First-principles data

A two-dimensional structure of vanadium sulfide (VS₂) (space group P3̄m1, #164) (1L) was studied in PBE+D3(BJ), where its cleavage energy Ecl equals 0.64 J/m2. Within DFT (LDA), a sheet of InGaSe2 (space group P63mc) (1 layer) is found to have a cleavage energy Ecl of 0.22 J/m2. A two-dimensional structure of 2H-WSSe (space group P6₃mc, #186) (2L) was studied in DFT (LDA), where its cleavage energy Ecl equals 0.25 J/m2. Within MACE-MPA-0+D3(BJ) (machine-learned potential), a sheet of HfZrN2Cl2 (space group R3m) (1 layer) is found to have a cleavage energy Ecl of 0.33 J/m2. Within PBE+D3(BJ), a two-dimensional structure of monoclinic InSe (1L) is found to have a cleavage energy Ecl of 0.46 J/m2. A two-dimensional structure of GeSe₂ (space group P3̄m1, #164) (1L) was studied in PBE+D3(BJ), where its cleavage energy Ecl equals 0.39 J/m2. Within DFT (LDA), a two-dimensional structure of FeOCl-type TiNBr (2L) is found to have a cleavage energy Ecl of 0.15 J/m2. A two-dimensional structure of InSb₂S₄Cl (space group C2/m, #12) (1L) was studied in PET-OMAD-S+D3(BJ) (machine-learned potential), where its cleavage energy Ecl equals 0.71 J/m2. Within PBE+D3(BJ), a two-dimensional structure of ordered In₀.₅Ga₀.₅Se₀.₅Te₀.₅ (space group Cm, #8) (3L) is found to have a cleavage energy Ecl of 0.28 J/m2. A two-dimensional structure of Janus SnSSe (3L) was studied in PBE+D3(BJ), where its cleavage energy Ecl equals 0.37 J/m2. A sheet of MoPBr (space group P63mc) (3 layers) was studied in PBE+D3(BJ), where its cleavage energy Ecl equals 1.12 J/m2. A two-dimensional structure of AgP₂SbSe₆ (space group C2, #5) (2L) was studied in PBE+D3(BJ), where its cleavage energy Ecl equals 0.32 J/m2. Within PBE+D3(BJ), a two-dimensional structure of SnP₂S₆ (space group R3, #146) (2L) is found to have a cleavage energy Ecl of 0.31 J/m2. Within SevenNet-l3i5+D3(BJ) (machine-learned potential), a sheet of In2SeS (space group R3m) (1 layer) is found to have a cleavage energy Ecl of 0.27 J/m2. A two-dimensional structure of ordered W₀.₅Mo₀.₅S₂ (space group C2/m, #12) (1L) was studied in PET-OMAD-S+D3(BJ) (machine-learned potential), where its cleavage energy Ecl equals 0.89 J/m2. Within r2SCAN+D3(BJ), a two-dimensional structure of As₂O₃ (space group Fdd2, #43) (2L) is found to have a cleavage energy Ecl of 0.21 J/m2.